Task: estimate the r2SCAN result for boron trapped by the molybdenum vacancy in C1 Mo2 (Pbcn) (boron with 1 C and 4 Mo in its coordination shell).
Answer: Bader charge on B -0.19 e and QTAIM atomic basin volume of B 8.6 Å^3

Task: estimate the PBEsol result for the band of the wag of NH2 bonded to Hf and Si (mixed with the twist of NH2 bonded to Hf and Si; antisymmetric Si-N stretch of N bonded to Hf and two Si; the 2nd highest in wavenumber of 4 such; one mode per cell) at the reacting site after the step N-H* + HfI4 → N-HfI3* + HI on β-Si3N4(0001) with surface densities of 6.0 nm⁻² for NH2 and 6.0 nm⁻² for NH (slab model with a cell area of 1.5 nm²) (remark: not checked against measurements; the product may have lower forms; rough, from few k-points).
Answer: infrared band strength per cell, summed over the two in-plane axes 260 km/mol

Q: What does ωB97M-V/SMD//B3LYP-D4 give for B–O hydrolysis assisted by NH3(aq) in borosilicate glass modeled as the BF2–OSi(OH)3 cluster (3 extra explicit H2O, [etchant] = 1 M, associative pathway) (remark: this method missed its lab check; rough, as its top isn't a saddle)?
A: The activation free energy at 25 °C (largest rise from the reactants or any earlier minimum) is 82.7 kJ/mol and the common logarithm of the transition-state theory (TST) rate per bond per second in 1 molar etchant at 25 °C is -1.7.

Task: estimate the spin-polarized r2SCAN+rVV10 on geometries relaxed without spin result for t-PbTiO3(001) (space group P4mm) between Co-terminated CoAl(001) electrodes in short circuit (thickness 16 cation planes, TiO2 at the lower interface and PbO at the upper, CsCl-type CoAl electrodes at the film's in-plane lattice constant, abrupt interfaces, one domain, P↑ pointing at the top interface) (remark: the same calculation in HSE06 missed its lab check; carriers spilled into the film in r2SCAN+rVV10, so barriers and fields reflect a pinned band edge, not the interface).
Answer: Schottky barrier for electrons Φ_Bn (P away from the contact) 0.89 eV, φ_Bn at the interface where P points from the film into the electrode -0.19 eV, hole Schottky barrier height with polarization pointing away from the interface 1.11 eV and hole barrier Φ_h at the interface with positive bound polarization charge 2.19 eV

Q: What does r2SCAN give for B trapped at a vacancy of O in RuO2 (P42/mnm) (B next to 4 O) (remark: not checked against measurements; run without spin, though r2SCAN would give the crystal moments)?
A: The interstitial B–vacancy binding energy without zero-point correction (positive = attractive) is 0.12 eV and the vacancy trapping energy of interstitial boron with zero-point correction (positive when trapping is favorable) is 0.12 eV.

Q: What does r2SCAN on r2SCAN+rVV10 geometries give for one H2 molecule in amorphous Zr2Al2O7 (at one cell's lowest site, centred 2.57 Å from the nearest atom of the undisturbed glass, closest contact H to O 2.24 Å) (remark: not checked against measurements; a learned potential made the glass; for the intact gas, which may also react with the glass)?
A: The solution energy E_sol (gas-phase reference, negative = bound) is 0.15 eV.

Task: estimate the LAK on r2SCAN geometries result for an O atom (bonded to 3 In; 2.75 Å from the defect) at interstitial H (charge -1; as a hydroxyl; nearest metals In at 2.7 Å, In at 2.8 Å, Zn at 2.9 Å, In at 3.2 Å and In at 3.3 Å) in amorphous indium gallium zinc oxide with an atomic ratio of In:Ga:Zn = 10:1:1 (remark: such values missed their lab check; a learned potential made the glass; it may ionize in a larger cell; metals trap two of the electrons, and in HSE06 such forms are almost never as stable as charge +1).
Answer: C_Q(¹⁷O) 3.84 MHz

Q: What does LAK on r2SCAN geometries give for an O atom (bonded to 1 In and 3 Zn; 3.42 Å from the defect) at an O vacancy with one H 2.4 Å away (charge -1; as H on metal; the missing O was bonded to 2 In, 1 Ga and 1 Zn; the metals nearest to the vacant site are In at 1.7 Å, Ga at 1.9 Å, Zn at 2.3 Å, In at 2.6 Å and Zn at 3.4 Å) in amorphous indium gallium zinc oxide with an atomic ratio of In:Ga:Zn = 1:3:6 (remark: such values missed their lab check; a learned potential made the glass; it may ionize in a larger cell; metals trap two of the electrons, and in HSE06 such forms are almost never as stable as charge +1)?
A: The C_Q(¹⁷O) is -2.12 MHz.

Q: What does HSE06//r2SCAN+rVV10 give for the reaction 1/2 O2(g) → O(surface) on 4H-SiC(000-1) with one H per top C atom, after an uptake of 6.1 O nm⁻² (in-plane supercell area: 0.98 nm2) (remark: r2SCAN+rVV10 missed its lab check on metals; a rebuilt layer, which a real surface needn't reach; on the hexagonally stacked one of this polytype's two terraces; this coverage is unstable against its neighbours, or a lower structure was missed)?
A: The mean differential reaction energy over the range from zero to this coverage is -2.25 eV and the average ΔE of reaction over the coverage range from 2.0 per nm² to the present coverage is -2.39 eV.

Task: estimate the HISS result for interstitial H near SiO2 on polar Al0.25Ga0.75N faces (d = 3.6 Å into a-SiO2 from the metal-polar (0001) Al0.25Ga0.75N interface (#1), bound to 1 O (q = +1) and to 1 Si (q = -1)) (remark: one site in one model; the defect moves or rebonds away from this site; not converged with the cell's size; its depth differs with its charge; the same calculation in HSE06 missed its lab check).
Answer: E_t − E_v (+1/-1), Al0.25Ga0.75N 3.44 eV

Task: estimate the PBEsol result for interstitial carbon (C(i)) diffusion in zircon-type ZrSiO4 (path: the lowest for long-range travel along one line, charge -2) (remark: not checked against measurements).
Answer: E_mig 1.33 eV

Q: What does ωB97M-V with measured sublimation enthalpies give for the reaction Rh(acac)(CO)2(g) + 3 HCOOH(g) → Rh(s) + 10 CO(g) + 13/2 H2(g) (acac: acetylacetonate) (remark: this method missed its lab check)?
A: The ΔH_rxn(298 K) is 7.04 eV.

Task: estimate the r2SCAN+rVV10 result for tetragonal (P42/nmc) HfO2 with N on 3.12% of the anion sites and compensating vacancies on 1.56% of the O sites (clamped to the polar phase's (001) plane at -2% biaxial strain, in its own lowest orientation, Hf32O61N2 cell) (remark: this method missed its lab check; the tetragonal cell is distorted, and is tetragonal only on average).
Answer: film energy relative to the polar orthorhombic phase (Pca2_1) film 47.8 meV per formula unit

Task: estimate the HSE06-D3(BJ)//r2SCAN+rVV10 result for the reaction O-Ta(NMe2)4* + NH3 → O-Ta(NH2)(NMe2)3* + HNMe2 (co-reactant's ligand exchange; following O-H* + Ta(NMe2)5 → O-Ta(NMe2)4* + HNMe2; the grafted Ta is bonded to one O of the surface) on α-cristobalite SiO2(101) with 4.9 single silanols per nm² (1.63 nm² cell) (remark: r2SCAN+rVV10 missed its lab check on barriers; a barrierless path may exist; a lower path may exist; the saddle may be that of another motion).
Answer: ΔE‡ (from the adsorbed state) 0.53 eV, ΔE‡ measured from the infinitely separated reactants 0.02 eV, reverse reaction barrier measured from an intermediate 0.78 eV and maximum uphill energy along the full pathway through desorption, from any state to any later one 0.94 eV

Q: What does r2SCAN give for interstitial lithium (Li(i)) diffusion in rhombohedral LaAlO3 (path: the lowest for long-range travel, charge +1) (remark: rough, as the host's stress is far from linear; depends on the cell's size; not checked against measurements)?
A: The migration volume (positive if pressure raises the barrier) is 2.8 Å^3, the rate of change of the diffusion barrier with equibiaxial tensile strain in the (001) plane is -154 meV/%, the lowest (signed) strain coefficient of the migration energy among orientations, under uniaxial tension along [100] is -252 meV/% and the upper limit over orientations of the slope of hopping barrier versus tensile strain, uniaxial loading along [100] is 74 meV/%.

Task: estimate the r2SCAN+rVV10 result for wurtzite-structure GaN containing 16.7 at.% calcium and 16.7 at.% titanium relative to total cations ((0001) layer, 0% biaxial strain, one quasi-random Ga32Ca8Ti8N48 structure, lowest polarization-inversion path found with no constraint on the path, 48 formula units).
Answer: saddle-point volume per cation site 24.88 Å^3, c/a ratio at the transition state 1.600 and theoretical band gap (at the transition state) 1.59 eV